wurtzite InN, -2.4% biaxial strain in the (11-20) plane; DFT-PBEsol; energy relative to the unstrained cell: 12.03 meV/atom; mean in-plane stress, positive in tension: -4.971 GPa
SnSi$_{5}$ (P3m1), -1.2% biaxial strain in the (0001) plane; DFT-PBEsol; energy relative to the unstrained cell: 3.365 meV/atom; mean in-plane stress, positive in tension: -2.112 GPa
TaMo$_{5}$ (P2/m), +3% uniaxial strain along [010]; SevenNet-l3i5 (machine-learned potential); energy relative to the unstrained cell: 6.135 meV/atom; uniaxial stress, positive in tension: 4.042 GPa
Ba$_{2}$AlTaO$_{6}$ (P4/mmm), -1% biaxial strain in the (001) plane; DFT-PBEsol; energy relative to the unstrained cell: 3.027 meV/atom; mean in-plane stress, positive in tension: -3.651 GPa